SrMgVO4 [I4mm, no. 107] by DFT (PBEsol) => computed band-gap energy 0.0 eV
alpha-NaS [P-62m] by DFT-LDA => computed band-gap energy 0.7 eV